With DFT (PBEsol), we obtain for InAu3Ca3 (space group Pnma, #62) a mean atomic volume of 23.7 Å³ per atom.